{"formula": "Sc₂O₃(s)", "sg": "Ia-3", "case": "etch reaction 1/2 Sc2O3(s) + 3 CH3OH(g) → Sc(OCH3)3(g) + 1.5 H2O(g)", "xc": "rev-vdW-DF2//r2SCAN+rVV10", "remark": "only r2SCAN+rVV10 has a lab check's verdict", "overall reaction energy, normalized per atom removed [eV]": 2.41}
{"formula": "HfF4(-111)", "case": "reaction Hf* + 4 F* + Si(CH3)3(OCH3)(g) → Hf vacancy + HfF3(OCH3)(g) + SiF(CH3)3(g) at a top Hf atom (originally bonded to 6 F), 1.78 nm² cell", "xc": "r2SCAN+rVV10", "remark": "this method missed its lab check on which materials etch", "overall reaction energy, normalized per atom removed [eV]": 2.78}
{"formula": "fluorinated anatase TiO₂(101) with an F coverage of 10.3 nm⁻²", "case": "reaction Ti* + 4 F* + HI(g) → Ti vacancy + TiF3I(g) + HF(g) at a top Ti atom (originally bonded to 4 O and 2 F), surface area of 1.16 nm² per cell", "xc": "ωB97M-V//r2SCAN+rVV10", "remark": "r2SCAN+rVV10 missed its lab check on which materials etch", "overall reaction energy, normalized per atom removed [eV]": 3.97}
{"formula": "(111) surface of CdF₂", "case": "reaction Cd* + 2 F* + 2 Sn(acac)2(g) → Cd vacancy + Cd(acac)2(g) + 2 SnF(acac)(g) at a top Cd atom (originally bonded to 7 F), surface area of 1.50 nm² per cell", "xc": "rev-vdW-DF2//r2SCAN+rVV10", "remark": "r2SCAN+rVV10 missed its lab check on which materials etch", "overall reaction energy, normalized per atom removed [eV]": 2.72}
{"formula": "GaF₃(s)", "sg": "R-3c", "case": "etch reaction GaF3(s) + 3 H(Me2amd)(g) → Ga(Me2amd)3(g) + 3 HF(g) (Me2amd = N,N'-dimethylacetamidinate)", "xc": "rev-vdW-DF2//r2SCAN+rVV10", "remark": "only r2SCAN+rVV10 has a lab check's verdict", "overall reaction energy, normalized per atom removed [eV]": 2.32}
{"formula": "PbF₂(111) in the β phase", "case": "reaction Pb* + 2 F* + 2 SiI4(g) → Pb vacancy + PbI2(g) + 2 SiFI3(g) at a top Pb atom (originally bonded to 7 F), surface area of 1.35 nm² per cell", "xc": "HSE06-D3(BJ)//r2SCAN+rVV10", "remark": "r2SCAN+rVV10 missed its lab check on which materials etch; may include a rearrangement of the surface; the vacancy's form may be peculiar to r2SCAN+rVV10", "overall reaction energy, normalized per atom removed [eV]": 0.77}
{"formula": "bulk CuCl", "sg": "F-43m", "case": "etch reaction CuCl(s) + N2H4(g) → CuCl(N2H4)(g)", "xc": "r2SCAN+rVV10", "overall reaction energy, normalized per atom removed [eV]": 0.60}
{"formula": "fluorinated monoclinic ZrO2(-111), with 18.0 F per nm²", "case": "reaction Zr* + 4 F* + Ga(NMe2)3(g) → Zr vacancy + ZrF3(NMe2)(g) + GaF(NMe2)2(g) at a top Zr atom (originally bonded to 6 F; already out on the surface, 6.4 Å from its lattice site), in a rebuilt form of the surface, 1.33 nm² cell", "xc": "r2SCAN+rVV10", "remark": "this method missed its lab check on which materials etch; the surface has many rebuilt forms, and lower ones may exist; the surface is metastable, as it has a lower form", "overall reaction energy, normalized per atom removed [eV]": 2.92}